Calculated properties

Rh(AsF6)F2 in P-1
functional: r2SCAN+rVV10
enthalpy of formation: -2.06 eV atom⁻¹

Ir2BeB2 in P63/mmc
functional: r2SCAN meta-GGA
enthalpy of formation: -0.28 eV atom⁻¹

KInZr2O6 in P-1
functional: r2SCAN+rVV10
enthalpy of formation: -2.94 eV atom⁻¹

ZnCN2 in I-42d
functional: r2SCAN meta-GGA
enthalpy of formation: -0.15 eV atom⁻¹

tetragonal Ba2YCu3O6 in P4/mmm
functional: r2SCAN meta-GGA
enthalpy of formation: -2.13 eV atom⁻¹

Ta2Sb in P4/nmm
functional: r2SCAN meta-GGA
enthalpy of formation: -0.12 eV atom⁻¹

Cu2AlRhO4 in R-3m
functional: r2SCAN meta-GGA
enthalpy of formation: -1.51 eV atom⁻¹

Fe2AsP in P21/m
functional: r2SCAN meta-GGA
enthalpy of formation: -0.25 eV atom⁻¹